* SnAu5 [No. 155], Lu substituting for Au (next to 10 Au and 2 Sn), sublattice concentration 1/20: r²SCAN average DOS within approximately ±0.4 eV of the Fermi level 0.305 states/eV per atom